a learned potential, harmonic, on a structure that the potential relaxed and DFT didn't gives rhombohedral Ti3ON (space group #161) a frequency of the softest zone-centre optic mode with a machine-learning interatomic potential (negative when imaginary) of 211 1/cm, a maximum phonon frequency at Γ from a machine-learned interatomic potential (no NAC) of 614 1/cm, a lowest phonon frequency at cell-doubling wavevectors from a machine-learning potential (negative if imaginary) of 161 1/cm, a largest imaginary phonon frequency from a machine-learning potential (given as negative, 0 if none) of 0 1/cm, a phonon ω_max (MLIP) of 621 1/cm and an average phonon frequency from a machine-learning interatomic potential of 370 1/cm.